First-principles data

PBE predicts that open-framework silicon (Si24) has a mean electron effective mass of 0.30 electron masses. As measured, Si (phase not stated) has an electron mass of 0.19 m_e (light electrons (smaller of two masses)).

PBEsol predicts that scandium aluminate (ScAlO3) (R32) (in the unit cell of InAlO3) (remark: doubtful) has a mean electron effective mass of 1.07 electron masses.

LDA predicts that CdZn6O7 (Imm2) (+2.4% biaxial strain in the (010) plane) (remark: doubtful: the gap is so narrow that the bands may be inverted) has a mean electron effective mass of 0.07 electron masses.

AM05 predicts that Pb2ZrSnO6 (P4/mmm) has a mean electron effective mass of 0.31 electron masses.

PBEsol gives A-lanthanum oxide (+1.5% (10-10) biaxial strain, out-of-plane dimension fixed) (remark: doubtful) a mean electron effective mass of 1.29 electron masses.

PBEsol predicts that ordered Ba0.5Sr0.5TiO3 (P4/mmm) (+3% (001) biaxial strain) has a mean electron effective mass of 0.59 electron masses.

PBE+D3(BJ) gives AlB2N3 (Imm2) a mean electron effective mass of 0.41 electron masses.

LDA predicts that ordered Sn0.5Ge0.5O2 (Pmn2_1) (+1% [100] uniaxial strain) has a mean electron effective mass of 0.20 electron masses.